Computed values

At the rev-vdW-DF2 level, ScSrBa2 (space group P4mm) shows a volume of 46 Å³/atom.
At the PBEsol+D4 level, Ga2SSe2 (space group Imm2) (remark: doubtful) shows a hole mass (harmonic mean over directions) of 0.955 m_e.
According to HSE06 hybrid DFT, CrB-type YGe (+1.2% shear, axes [010] and [100]) has a calculated band gap of 0.0 eV. In experiments on unstrained YGe (Cmcm), the band gap is 0 eV (metallic, no gap).
At the vdW-DF3-opt2 level, OsSrNa2O6 (space group Fm-3m) shows a volume of 15 Å³/atom.
According to HSE06 hybrid DFT, ordered Y2In1.5Ga0.5Se (space group Pm) has a density of states within about 0.2 eV of the Fermi level of 0.194 states/eV per atom.
According to DFT (PBEsol), KScSe2 (space group P-3m1) (remark: without LO-TO splitting) has a top optical phonon of 284 cm-1.
At the PBEsol on HSE06 bands with spin–orbit coupling level, 2H-aluminium phosphide shows a hole mobility at 300 K (in the basal plane) of 117.6 cm²/(V s), a hole mobility at 300 K (along c) of 82.70 cm²/(V s), a hole mobility at 300 K (in the strained plane, on average) of 117.6 cm²/(V s) and a hole mobility at 300 K (normal to the strained plane) of 82.70 cm²/(V s).
According to BEEF-vdW, BiVTe (space group Pmn21) (remark: not the ground state) has a density of states within about 0.2 eV of the Fermi level of 0.698 states/eV per atom, a spin polarisation near the Fermi level of -24.90 % and a largest spin moment on one atom of 1.928 μB.